Computed values

| crystal | space group | functional | calculated density [g/cm^3] | avg. NN distance rNN [Å] | unit-cell parameter a [Å] | lattice parameter b [Å] | cell parameter along the c axis [Å] | angle β between the conventional lattice vectors a and c [°] |
|---|---|---|---|---|---|---|---|---|
| Ga2Al3N2As3 | Cm | PBEsol | 4.558 | 2.075 | 12.23 | 3.668 | 8.959 | 120.9 |